DFT results

Br4I3Na8 (C2/m) by r2SCAN+rVV10 → Fermi-level density of states g(EF) in the presence of SOC 0.07 per eV per atom
Al2Si3Sr2 (C2/m) by DFT (r2SCAN) → second-order elastic constant C46 -4.9 GPa
IrTe4Y5 (I4/mmm) by r2SCAN+rVV10 → average Y Bader charge 1.66 e, average Ir Bader charge -2.36 e, average Te Bader charge -1.48 e
OsSSb (P21/c) by DFT (r2SCAN) → bulk modulus B 160 GPa
Pt2Sc7Te2 (Imm2) by DFT (r2SCAN) → average Bader volume per Sc atom 13.6 Å³, average Bader volume per Pt atom 38.8 Å³, average Bader volume per Te atom 37.0 Å³
CuLa2NiZn4 (Amm2) by DFT (r2SCAN) → volume-specific absorption cross-section σ_abs/V of a small sphere in H₂O (400–700 nm) 15 μm²/μm³, volume-specific absorption cross-section σ_abs/V of a small sphere in H₂O (700–1350 nm) 5.2 μm²/μm³
La5Pd2Pt5 (C2/m) by DFT (r2SCAN) → average interband ε₂ between 800 and 2500 nm 30
Ag2Ca4Ge (R-3m) by DFT (r2SCAN) → Ag 4d orbital occupancy per atom 9.9, DOS-weighted average of E − EF over occupied Ag 4d states -5.23 eV, Ge 4s orbital occupancy per atom 1.8, DOS-weighted average of E − EF over occupied Ge 4s states -8.13 eV, Ge 4p orbital occupancy per atom 4.2, DOS-weighted average of E − EF over occupied Ge 4p states -1.80 eV
SSe4Sn5 (C2/m) by r2SCAN+rVV10 → Pugh's ratio B/G 1.73, longitudinal sound velocity 4.10 km/s, S-wave velocity VS 2.34 km/s, vm 2.60 km/s, characteristic Debye temperature Θ 261 K, minimal lattice thermal conductivity (k_min) 0.55 W m⁻¹ K⁻¹
CuLuOS (P4/nmm) by DFT (r2SCAN) → zz component of the Lu electric-field-gradient tensor in its principal axis system 18.5 ×10²¹ V/m², Lu-site field-gradient asymmetry parameter 0.00, magnitude of e²qQ/h at the Lu site 1564 MHz, frequency of the uppermost Lu NQR line 335 MHz, zz component of the Cu electric-field-gradient tensor in its principal axis system -0.38 ×10²¹ V/m², Cu-site field-gradient asymmetry parameter 0.00
F8InK2Pu (I-4m2) by r2SCAN shifted to the HSE06 gap → no(589 nm) 1.54, n (E ∥ c, λ = 589 nm) 1.56
Y2Pt3In5 (Cmc21) by DFT (r2SCAN) → yttrium 4d density of states at the Fermi energy per eV per yttrium atom 0.76, platinum 5d density of states at the Fermi energy per eV per platinum atom 0.22, indium 5s density of states at the Fermi energy per eV per indium atom 0.063, indium 5p density of states at the Fermi energy per eV per indium atom 0.41
AgSe2Te (P4/mmm) by r2SCAN+rVV10 → shear modulus G 20.5 GPa, E-modulus 56.1 GPa, Poisson's ratio 0.37, calculated density 6.97 g cm⁻³, modulus of hydrostatic compression 72.4 GPa, Ranganathan–Ostoja-Starzewski anisotropy index 2.5
CoO6SbSr2 (P21/c), 121Sb Mössbauer spectrum by DFT (r2SCAN) → chemical isomer shift of antimony with respect to InSb 8.06 mm/s, quadrupole coupling eQV_zz at the Sb site -3.47 mm/s, zz component of the Sb electric-field-gradient tensor in its principal axis system 7.92 ×10²¹ V/m², Sb-site field-gradient asymmetry parameter 0.06
KGe(CO3)(PO4) (P21) by r2SCAN+SOC → hole-band spin splitting 0.00 meV, spin splitting ΔCB 0.00 meV
silver(I) nitrate (R-3c) by DFT (r2SCAN) → E(VB) − E(VB−1) 0.15 eV